{"compound": "MgAlGaO4", "space_group": "Imma", "method": "DFT-r2SCAN", "mean Ga–neighbor distance (6 nearest neighbors) [Å]": 1.989}